DFT results

amorphous GeSe2, one CO molecule by transition-state theory on rev-vdW-DF2 on r²SCAN+rVV10 geometries (remark: not checked against measurements; a learned potential made the glass; uncertain by an order of magnitude or more; a real film may be far more permeable; in some cells a lower path may be missing, or one of the path's saddles is unconfirmed, so the barrier may be too low, or what the saddle joins is unconfirmed, or the top is approximate, as no saddle converged) => log10 of the permeability in mol/(m s Pa) (dilute gas, 25 °C, median over 5 cells) -25.0, log10 of the permeability in mol/(m s Pa) (dilute gas, 200 °C, median over 5 cells) -21.2, log10 of the permeability in mol/(m s Pa) (dilute gas, 400 °C, median over 5 cells) -19.2